Computed values

- AgBO₂ (space group C2/c, #15): LDA directional harmonic mean hole mass ⟨1/mh*⟩⁻¹ 2.023 m_0, G_VRH 34.17 GPa, aggregate Young's modulus Y (VRH) 93.03 GPa, Poisson's ratio (Hill) 0.361, speed of sound (longitudinal, polycrystalline) 5.366 km s⁻¹
- CdMg3S2Te2 (space group Pm): r²SCAN directional harmonic mean hole mass ⟨1/mh*⟩⁻¹ 0.467 m_0
- Na₃Li₂I₅ (space group Imm2, #44): PBEsol (remark: doubtful) directional harmonic mean hole mass ⟨1/mh*⟩⁻¹ 0.965 m_0
- NbIrSi (space group F-43m, #216): LDA directional harmonic mean hole mass ⟨1/mh*⟩⁻¹ 0.359 m_0, G_VRH 88.70 GPa, aggregate Young's modulus Y (VRH) 235.5 GPa, elastic tensor component C11 316.0 GPa, elastic tensor component C12 182.9 GPa
- Mg4HfGeO8 (space group F-43m): MGGAC (remark: doubtful) directional harmonic mean hole mass ⟨1/mh*⟩⁻¹ 2.861 m_0
- Ag₄Au₂TaNbSe₇S (space group Pm, #6): PBEsol directional harmonic mean hole mass ⟨1/mh*⟩⁻¹ 0.527 m_0, G_VRH 14.19 GPa, aggregate Young's modulus Y (VRH) 36.65 GPa, Γ-point frequency of the computational cell's topmost phonon branch 372.8 cm^-1, energy of mixing ΔE_mix (reference states: Ag₄Au₂TaNbS₈ and Ag₄Au₂TaNbSe₈, both in space group P-4m2) -2.149 meV/atom, Poisson's ratio (Hill) 0.292
- B₆N₂P₂SbAs (space group P1, #1): r2SCAN-L directional harmonic mean hole mass ⟨1/mh*⟩⁻¹ 0.469 m_0
- Al₃NPAs (space group Imm2, #44): MVS (remark: doubtful) directional harmonic mean hole mass ⟨1/mh*⟩⁻¹ 0.447 m_0
- Na₂ZnSnTe₄ (space group I-4, #82): r2SCAN+rVV10 directional harmonic mean hole mass ⟨1/mh*⟩⁻¹ 0.441 m_0
- KSrP (space group R-3m): SOGGA (remark: doubtful) directional harmonic mean hole mass ⟨1/mh*⟩⁻¹ 1.469 m_0
- KTlInNbTe₄ (space group I222, #23): PBEsol directional harmonic mean hole mass ⟨1/mh*⟩⁻¹ 0.408 m_0, G_VRH 5.22 GPa, aggregate Young's modulus Y (VRH) 14.30 GPa, Poisson's ratio (Hill) 0.369, speed of sound (longitudinal, polycrystalline) 2.085 km s⁻¹
- Ge₃S₅Se (space group Cm, #8): TASK (remark: doubtful) directional harmonic mean hole mass ⟨1/mh*⟩⁻¹ 0.516 m_0
- BaBO₃ (space group P1, #1): r²SCAN (remark: doubtful) directional harmonic mean hole mass ⟨1/mh*⟩⁻¹ 3.739 m_0
- Li2ZnSnSeTe3 (space group Cm): HSE06 (remark: doubtful) directional harmonic mean hole mass ⟨1/mh*⟩⁻¹ 0.402 m_0
- SnC7 (space group P-43m): PBEsol directional harmonic mean hole mass ⟨1/mh*⟩⁻¹ 0.371 m_0, G_VRH 204.3 GPa, aggregate Young's modulus Y (VRH) 494.1 GPa, Γ-point frequency of the computational cell's topmost phonon branch 1166 cm^-1, mixing energy relative to C and Sn in the Fd-3m structure 1306 meV/atom, Poisson's ratio (Hill) 0.209
- Ba4Tl3InP4 (space group Cm): optPBE-vdW directional harmonic mean hole mass ⟨1/mh*⟩⁻¹ 0.602 m_0
- CdSb2 (space group Pna21): r²SCAN directional harmonic mean hole mass ⟨1/mh*⟩⁻¹ 0.377 m_0, G_VRH 16.68 GPa, aggregate Young's modulus Y (VRH) 43.63 GPa, Poisson's ratio (Hill) 0.308, speed of sound (longitudinal, polycrystalline) 3.313 km s⁻¹
- PbZn3Te4 (space group R3m): r²SCAN directional harmonic mean hole mass ⟨1/mh*⟩⁻¹ 0.445 m_0
- CsLiTe (space group P4/nmm): PBEsol directional harmonic mean hole mass ⟨1/mh*⟩⁻¹ 0.699 m_0, G_VRH 9.76 GPa, aggregate Young's modulus Y (VRH) 24.66 GPa, elastic tensor component C11 33.58 GPa, elastic tensor component C12 8.15 GPa
- KSrTlCl₆ (space group P312, #149): r²SCAN (remark: doubtful) directional harmonic mean hole mass ⟨1/mh*⟩⁻¹ 6.377 m_0
- SrAl2O4 (space group P21/m): vdW-DF (remark: doubtful) directional harmonic mean hole mass ⟨1/mh*⟩⁻¹ 1.097 m_0
- Cd3Ga3As3SeS2 (space group Cm): r²SCAN directional harmonic mean hole mass ⟨1/mh*⟩⁻¹ 0.138 m_0
- Ca₂SCl₂ (space group R-3m, #166): LMBJ (remark: doubtful) directional harmonic mean hole mass ⟨1/mh*⟩⁻¹ 1.401 m_0
- BaBeSbH (space group P3m1): r²SCAN (remark: doubtful) directional harmonic mean hole mass ⟨1/mh*⟩⁻¹ 0.512 m_0